Simulation summary

Q: What does a collision-limit estimate on CCSD(T)//PBE0-D3(BJ) with Lindemann falloff give for the gas-phase reaction SiF2(CH3)2 → SiF2(CH2)(CH3) + H (remark: not checked against measurements)?
A: The log k upper limit (base 10, k in s⁻¹) at 300 °C and 100 Pa N2 is -21.4.

Task: estimate the PBEsol (partly with r2SCAN force constants) + T-matrix and Boltzmann transport result for V_Mg in cubic MgO (Fm-3m) (charge -2, no free-carrier scattering, 1e20 defects/cm³) (remark: the same calculation in r2SCAN missed its lab check on dopants that give free carriers; the defect's scattering is probably a little low; the change in the bonds probably reaches beyond the atoms calculated; a lower structure may have been missed; this charge state may not be the stable one).
Answer: lattice thermal conductivity suppression (1 − κ_L/κ_L,0) at 300 K 23 % and extra thermal resistivity at T = 300 K 5.5 m K/kW

Q: What does DFT-r2SCAN give for the H_C defect in 4H-CSi (4H polytype, quasi-cubic (k) C site, charge +1, H relaxed off the site)?
A: The distance r(H–Si) to the 3rd–4th nearest Si (counting atoms neighbouring H or its initial position) is 2.63 Å and the longitudinal spring constant between hydrogen and its 3rd through 4th nearest silicon atoms among the neighbors of its relaxed and initial positions is 0.8 eV/Å².

Task: estimate the rev-vdW-DF2 result for the reaction CH3C(CH2)(CH3)NH2* → CH3C(CH)(CH3)NH2* + H* on Mo(110) (remark: this method missed its lab check).
Answer: energy barrier for the surface reaction from the adsorbed initial state 0.45 eV

Task: estimate the HSE06 ΔSCF on r2SCAN+rVV10 geometries result for an Al atom (bonded to 3 N, and to Si of the surface) of intact adsorbed Al(NMe2)3 on pristine p(2×2)-reconstructed Si(100) with buckled dimers (coverage 0.85 per nm²) (remark: its lab check passed, but had no case like this; its calibration, in a metal, may not carry over).
Answer: Al 2p3/2 core-level binding energy (CLBE, from the surface's pre-adsorption vacuum level, aligned to one measured peak) 79.04 eV

Task: estimate the rev-vdW-DF2 result for free-standing hexagonal BN monolayer with one B atom replaced by Be (remark: depends on the cell's size; the conduction band edge is a weakly bound state; such values missed their lab check).
Answer: E_CBM - E(1+/0) 4.84 eV

Task: estimate the transition-state theory on rev-vdW-DF2//r2SCAN+rVV10 result for the etch step (*O)3Si(CF3) + H2O(g) → (*O)2Si(CF3)(OH) + *OH (H2O breaking the Si-O back bond) on (101) surface of α-cristobalite SiO2 with a single-silanol density of 4.9 nm⁻² (1.63 nm² cell) (remark: r2SCAN+rVV10 missed its lab check on barriers; a higher saddle may lie on the way).
Answer: decadic logarithm of the barrier-crossing frequency per vacant site in s⁻¹ from the gas at 1 Torr and 25 °C -11.6, decadic logarithm of the barrier-crossing frequency per vacant site in s⁻¹ from the gas at 1 Torr and 250 °C -5.9, decadic logarithm of the barrier-crossing frequency per vacant site in s⁻¹ from the gas at 1 Torr and 600 °C -2.7, log10(k/s⁻¹) for barrier crossing from the adsorbed state at 25 °C -8.7, log10(k/s⁻¹) for barrier crossing from the adsorbed state at 250 °C 0.3 and log10(k/s⁻¹) for barrier crossing from the adsorbed state at 600 °C 5.1

Q: What does DFT-HSE06 give for O-deficient site (V_O) with added N close to the a-Al2O3/a-InGaZnO4 interface (0.7 Å into the amorphous InGaZnO4 from interface 2) (remark: one site in one model; this method missed its lab check)?
A: The isotropic N-14 hyperfine coupling constant of the atom with the largest spin density, charge state +2 is 42.6 MHz.

Task: estimate the ωB97M-V//ωB97X-D3(BJ) result for gaseous ReCl (name: rhenium monochloride).
Answer: Re 6s weight in the excess-electron MO of the relaxed anion 78 %, Re 5d weight in the excess-electron MO of the relaxed anion 15 %, fraction of the relaxed anion's excess-electron orbital outside the occupied free-atom shells 4 % and r_rms (added-electron orbital, anion at its optimized geometry) 2.1 Å

Q: What does B3LYP-D4/C-PCM give for the second intermediate in the aqueous oxidation of the Si-Si bond of SiH2(OH)-Si(SiH3)3 (a cluster model of silicon) by H2O2 (3 further explicit waters, etchant at 1 mol/L, multistep oxidation; at this point: adduct)?
A: The silicon–silicon separation along the bond to the leaving group is 2.352 Å.

Q: What does DFT-r2SCAN give for an O atom (bonded to 1 In, 1 Ga and 1 Zn at 1.82 to 2.11 Å) in amorphous InGaZnO4 generated with a cooling rate of 3 K/ps (defect-free, quenched sample 4) (remark: such values missed their lab check; a learned potential made the glass; the sign means little, as η is near 1)?
A: The C_Q (e²qQ/h) of ¹⁷O is 3.86 MHz and the EFG asymmetry parameter η is 0.92.

Q: What does DFT-r2SCAN give for an In atom (bonded to 5 O and 1 H; to 5 O without the defect; 1.94 Å from the defect) at interstitial H (charge -1; as H on metal; nearest metals Zn at 1.6 Å, In at 1.9 Å, Zn at 2.4 Å, Zn at 2.7 Å and In at 2.8 Å) in amorphous In-Zn oxide (In:Zn = 1:1) (remark: not checked against measurements; a learned potential made the glass; usually not the lowest form at this charge; without the cell's charged background, about 0.2 eV higher per unit of positive charge; with the core hole its sign may differ)?
A: The In 1s XPS binding energy shift (initial-state approximation) referenced to the mean of all In sites in the defect-free film is 0.12 eV and the initial-state contribution to the In 1s binding energy shift, referenced to the same atom with no defect present is -0.22 eV.